First-principles data

| crystal | space group | case | functional | result |
|---|---|---|---|---|
| Cr₅Ir | P4/mmm, no. 123 | - | PBEsol+SOC | largest on-site spin moment 0.408 Bohr magnetons; max. abs. orbital moment on a single atom 0.014 Bohr magnetons |
| K₂Li₂O₄Rh | C2/m, no. 12 | - | HSE06 | largest on-site spin moment 0.619 Bohr magnetons |
| MnSe | P-3m1 | +2% biaxial strain in the (0001) plane | LDA | largest on-site spin moment 4.295 Bohr magnetons |
| Br₃V | C2/m, no. 12 | - | r2SCAN+D3(BJ) | largest on-site spin moment 1.907 Bohr magnetons |